With SevenNet-0 (machine-learned potential), we obtain for LaIn2ScO6 in R3 a bulk elastic modulus of 132 GPa.

With PET-OMat-S (machine-learned potential), we obtain for AuCu2AsS4 in #111 a bulk elastic modulus of 70 GPa.